mBJ predicts that moganite (SiO2) (space group C2/c) (-1% uniaxial strain parallel to [001]) has a hole mass (harmonic mean over directions) of 3.930 m_e.
rev-vdW-DF2 gives Sr2BiTaO6 (space group Pmm2) (remark: doubtful) a hole mass (harmonic mean over directions) of 1.159 m_e.
DFT-LDA predicts that NaZnCO3F (space group P-6m2) (at 4 GPa) (remark: doubtful) has a hole mass (harmonic mean over directions) of 2.463 m_e.
PBE+D3(BJ) gives K3NaTe2O6 (space group P-3) (ε_biax = -2.4% in the (0001) plane) a hole mass (harmonic mean over directions) of 2.011 m_e.
GGA-PBEsol predicts that Pb2SSe (space group P3m1) has a hole mass (harmonic mean over directions) of 0.253 m_e, an elastic constant C11 of 54.60 GPa, an elastic constant C12 of 56.54 GPa, an elastic constant C13 of 10.41 GPa and an elastic constant C33 of 89.95 GPa.
GGA-PBE predicts that BN (space group F-43m) has a hole mass (harmonic mean over directions) of 0.523 m_e.
PBE+SOC predicts that TiSiC2 (space group P63mc) has a hole mass (harmonic mean over directions) of 0.684 m_e.
GGA-PBE gives Cr2O3 (space group R-3c) (remark: doubtful) a hole mass (harmonic mean over directions) of 2.882 m_e.
r²SCAN predicts that PbSnCSe (space group R3m) (under 2 GPa pressure) has a hole mass (harmonic mean over directions) of 0.503 m_e.
GGA-PBE predicts that layered perovskite Li2SrTa2O7 (space group I4/mmm) has a hole mass (harmonic mean over directions) of 1.498 m_e.
GGA-PBEsol predicts that a sheet of ScSbSeTe2 (+4% biaxial strain in its plane) has a hole mass (harmonic mean over directions) of 0.217 m_e, an energy relative to the unstrained cell of 22.56 meV/atom and a mean in-plane stress, positive in tension of 2.880 N/m.
r²SCAN gives GaBP2 (space group P-6m2) a hole mass (harmonic mean over directions) of 0.670 m_e.
GGA-PBE predicts that Sr3HfPb2O9 (space group Cmmm) has a hole mass (harmonic mean over directions) of 1.296 m_e.
LDA+U predicts that CdSiMoO6 (space group P312) (remark: doubtful) has a hole mass (harmonic mean over directions) of 1.033 m_e.
GGA-PBE predicts that NaLiTa2O6 (space group Pmm2) (remark: doubtful) has a hole mass (harmonic mean over directions) of 1.742 m_e.
GGA-PBEsol gives Mg2CdZnO4 (space group Cm) (remark: doubtful) a hole mass (harmonic mean over directions) of 0.707 m_e.